First-principles data

Formula  Symmetry  Case  Functional  Frequency of the softest non-translational phonon mode in a small supercell under 8.8% tensile strain (negative values denote imaginary modes) [THz]
HfS$_2$  P-3m1, no. 164  1T phase, [0001] uniaxial tensile loading, remaining stresses relaxed to zero  r2SCAN+rVV10  0.35